Computed values

Crystal  Case  Method  Remark  Result
amorphous 2:3:1 indium-gallium-zinc oxide  Ga atom (bonded to 5 O; to 4 O without the defect; 2.52 Å from the defect) at interstitial H (charge +1; as a hydroxyl; nearest metals Ga at 2.5 Å, In at 2.6 Å, In at 2.8 Å, In at 2.8 Å and In at 3.1 Å)  LAK on r2SCAN geometries  such values missed their lab check; a learned potential made the glass  ⁷¹Ga quadrupole coupling constant (C_Q) -23.5 MHz
amorphous Ga2O3  Ga atom (bonded to 4 O; 3.41 Å from the defect) at interstitial H (charge -1; as a hydroxyl; nearest metals Ga at 2.4 Å, Ga at 2.5 Å, Ga at 2.8 Å, Ga at 3.0 Å and Ga at 3.0 Å)  DFT (r2SCAN)  such values missed their lab check; a learned potential made the glass; metals trap two of the electrons; includes a lasting rearrangement of the glass  ⁷¹Ga quadrupole coupling constant (C_Q) 9.1 MHz; electric-field-gradient (EFG) asymmetry η 0.25
amorphous In-Ga-Zn oxide (In:Ga:Zn = 1:2:1)  Ga atom (with a share of the trapped electrons; neighbours O at 1.90, 1.92 and 1.93 Å; nearest metal Zn at 2.49 Å; 1.69 Å from the defect) at an O vacancy (charge 0; the missing O was bonded to 2 Ga and 1 Zn; nearest metals Zn at 1.6 Å, Ga at 1.7 Å, Ga at 2.3 Å, Ga at 2.8 Å and Zn at 3.7 Å)  LAK on r2SCAN geometries  such values missed their lab check; a learned potential made the glass  ⁷¹Ga quadrupole coupling constant (C_Q) -24.4 MHz; electric-field-gradient (EFG) asymmetry η 0.49
amorphous gallium-zinc oxide (1:5 Ga:Zn)  Ga atom (bonded to 4 O; 3.84 Å from the defect) at an O vacancy holding one H (charge -1; as H on metal; the missing O was bonded to 2 Ga and 1 Zn; nearest metals Ga at 1.4 Å, Ga at 1.6 Å, Zn at 1.7 Å, Zn at 3.2 Å and Zn at 3.3 Å)  DFT (r2SCAN)  such values missed their lab check; a learned potential made the glass; it may ionize in a larger cell; metals trap two of the electrons, and in HSE06 such forms are almost never as stable as charge +1  ⁷¹Ga quadrupole coupling constant (C_Q) -22.5 MHz; electric-field-gradient (EFG) asymmetry η 0.49
amorphous In-Ga oxide (In:Ga = 1:5)  Ga atom (neighbours O at 1.80, 1.84, 1.84 and 1.85 Å; nearest metal Ga at 2.90 Å; 2.68 Å from the defect) at an O vacancy (charge +2; the missing O was bonded to 3 Ga; nearest metals Ga at 2.1 Å, Ga at 2.3 Å, Ga at 2.7 Å, Ga at 2.7 Å and Ga at 3.8 Å)  HSE06 on r2SCAN geometries  such values missed their lab check; a learned potential made the glass  ⁷¹Ga quadrupole coupling constant (C_Q) 21.7 MHz; electric-field-gradient (EFG) asymmetry η 0.69
amorphous 1:4:1 indium-gallium-zinc oxide  Ga atom (bonded to 5 O; 3.65 Å from the defect) at an O vacancy with one H 2.0 Å away (charge -1; as H on metal; the missing O was bonded to 1 In and 2 Ga; the metals nearest to the vacant site are Ga at 1.5 Å, In at 1.6 Å, Ga at 2.3 Å, Ga at 3.3 Å and Zn at 3.6 Å)  HSE06 on r2SCAN geometries  such values missed their lab check; a learned potential made the glass; metals trap two of the electrons, and in HSE06 such forms are almost never as stable as charge +1  ⁷¹Ga quadrupole coupling constant (C_Q) 24.4 MHz
amorphous Ga-Zn oxide (Ga:Zn = 5:1)  Ga atom (bonded to 4 O; 2.58 Å from the defect) at an O vacancy holding one H (charge +1; as H on metal; the missing O was bonded to 3 Ga; nearest metals Ga at 1.7 Å, Ga at 1.8 Å, Ga at 2.6 Å, Ga at 3.3 Å and Ga at 3.4 Å)  DFT (r2SCAN)  such values missed their lab check; a learned potential made the glass; includes a lasting rearrangement of the glass  ⁷¹Ga quadrupole coupling constant (C_Q) 19.3 MHz; electric-field-gradient (EFG) asymmetry η 0.45
amorphous gallium-zinc oxide (1:1 Ga:Zn)  Ga atom (bonded to 5 O at 1.85 to 2.18 Å), no defects, quench #5  r2SCAN with semicore states  such values missed their lab check; a learned potential made the glass  ⁷¹Ga quadrupole coupling constant (C_Q) -19.2 MHz